## IrAl(110) slab with one P atom substituted at the Al site 4.4 Å below its Al/Ir-terminated surface
rev-vdW-DF2 results
perpendicular height of phosphorus measured from the outermost atoms of the clean surface: -4.36 Å
deviation of the phosphorus atom from the regular lattice position: 0.04 Å
shortest P–Ir distance: 2.42 Å
Bader net atomic charge Q(P): 0.18 e
maximum host-atom displacement: 0.10 Å

## Al₃Sc(111) slab with one P atom substituted at the Al site 4.9 Å below its Al/Sc-terminated surface
rev-vdW-DF2 results
perpendicular height of phosphorus measured from the outermost atoms of the clean surface: -4.97 Å
deviation of the phosphorus atom from the regular lattice position: 0.06 Å
shortest P–Sc distance: 2.70 Å
shortest P–Al distance: 2.92 Å
Bader net atomic charge Q(P): -1.52 e
maximum host-atom displacement: 0.23 Å

## P in place of one Al atom 2.9 Å below the Al-terminated NiAl(100) surface
rev-vdW-DF2 results
perpendicular height of phosphorus measured from the outermost atoms of the clean surface: -2.89 Å
deviation of the phosphorus atom from the regular lattice position: 0.04 Å
shortest P–Ni distance: 2.35 Å
Bader net atomic charge Q(P): -0.40 e
maximum host-atom displacement: 0.21 Å

## single P-for-Ta substitution 4.2 Å under the terminating Si plane of TaSi₂(10-12), P relaxes off the site
rev-vdW-DF2 results
remark: metastable, as a structure with a displaced host atom lies lower
perpendicular height of phosphorus measured from the outermost atoms of the clean surface: -3.84 Å
deviation of the phosphorus atom from the regular lattice position: 0.87 Å
shortest P–Si distance: 2.33 Å
shortest P–Ta distance: 2.59 Å
Bader net atomic charge Q(P): -0.91 e
maximum host-atom displacement: 0.37 Å

## P_Ti defect 1.0 Å beneath the Si-terminated (111) surface of C54-TiSi₂, axes a < b < c, P relaxes off the site
rev-vdW-DF2 results
remark: the clean surface is partly reconstructed; metastable, as the impurity lies lower away from the site
perpendicular height of phosphorus measured from the outermost atoms of the clean surface: 0.74 Å
deviation of the phosphorus atom from the regular lattice position: 1.80 Å
shortest P–Si distance: 2.27 Å
Bader net atomic charge Q(P): -0.93 e
maximum host-atom displacement: 0.65 Å

## single P-for-Ti substitution 4.0 Å under the terminating Al plane of Al₃Ti(110), P relaxes off the site
rev-vdW-DF2 results
perpendicular height of phosphorus measured from the outermost atoms of the clean surface: -2.38 Å
deviation of the phosphorus atom from the regular lattice position: 1.64 Å
shortest P–Al distance: 2.43 Å
shortest P–Ti distance: 2.82 Å
Bader net atomic charge Q(P): -1.79 e
maximum host-atom displacement: 1.15 Å

## P in place of one Mo atom 4.6 Å below the Si-terminated hexagonal MoSi2(10-11) surface
rev-vdW-DF2 results
perpendicular height of phosphorus measured from the outermost atoms of the clean surface: -4.08 Å
deviation of the phosphorus atom from the regular lattice position: 0.79 Å
shortest P–Si distance: 2.34 Å
shortest P–Mo distance: 2.61 Å
Bader net atomic charge Q(P): -0.90 e
maximum host-atom displacement: 0.34 Å